Calculated properties

- SrIn2Ga in Amm2: DFT-r2SCAN absorption cross section per unit volume of a small sphere in water from 400 to 700 nm 11 μm²/μm³, absorption cross section per unit volume of a small sphere in water from 700 to 1350 nm 4.4 μm²/μm³
- Pd6Zn5Si in Immm: DFT-r2SCAN absorption cross section per unit volume of a small sphere in water from 400 to 700 nm 27 μm²/μm³, absorption cross section per unit volume of a small sphere in water from 700 to 1350 nm 4.6 μm²/μm³
- Mg2PdPt in Fm-3m: DFT-r2SCAN absorption cross section per unit volume of a small sphere in water from 400 to 700 nm 26 μm²/μm³, absorption cross section per unit volume of a small sphere in water from 700 to 1350 nm 3.6 μm²/μm³
- YMg3Pd4 in P4/mmm: DFT-r2SCAN absorption cross section per unit volume of a small sphere in water from 400 to 700 nm 29 μm²/μm³, absorption cross section per unit volume of a small sphere in water from 700 to 1350 nm 3.7 μm²/μm³
- Y4NiAg in F-43m: DFT-r2SCAN absorption cross section per unit volume of a small sphere in water from 400 to 700 nm 17 μm²/μm³, absorption cross section per unit volume of a small sphere in water from 700 to 1350 nm 5.5 μm²/μm³
- Zn5Ga2Al2 in Imma: DFT-r2SCAN absorption cross section per unit volume of a small sphere in water from 400 to 700 nm 4.1 μm²/μm³, absorption cross section per unit volume of a small sphere in water from 700 to 1350 nm 1.4 μm²/μm³
- CuIn2Se4 in I-4: r2SCAN+rVV10 absorption cross section per unit volume of a small sphere in water from 400 to 700 nm 5.2 μm²/μm³, absorption cross section per unit volume of a small sphere in water from 700 to 1350 nm 14 μm²/μm³
- Zr2Ni9Sb in P4/mmm: DFT-r2SCAN absorption cross section per unit volume of a small sphere in water from 400 to 700 nm 11 μm²/μm³, absorption cross section per unit volume of a small sphere in water from 700 to 1350 nm 2.5 μm²/μm³